Computed values

interstitial H near the interface of SiO2 on 4H-SiC(11-20), 1.8 Å into the amorphous SiO2 from interface 1, bonded to 1 O at charge +1, bonded to 1 O at charge -1 by HISS (remark: one site in one model; shallow levels aren't counted; its rebonding leaves an atom further out short of a bond; the defect moves or rebonds away from this site; the H stays a proton, with its electrons on the stack's own atoms; its depth differs with its charge) -> stable charge with the Fermi level at the VBM of 4H-SiC 1 e, stable charge with the Fermi level at the CBM of 4H-SiC -1 e